DFT results

Formula  Symmetry  Method  Result
BiSbS2Te  P2/m  rVV10  average bond length from Bi to its 3 closest atoms 2.812 Å; average bond length from Sb to its 3 closest atoms 2.723 Å
As$_3$BiS$_6$  Pmc2$_1$, #26  r2SCAN+D3(BJ)  average bond length from Bi to its 3 closest atoms 2.692 Å